Crystal	Space group	Theory	Remark	Result
monoclinic MnV2O6	-	DFT (r2SCAN)	-	bulk modulus K 74 GPa
Y2In	P63/mmc	DFT (r2SCAN)	the magnetic order is undecided	net magnetic moment μ 0.00 μB per atom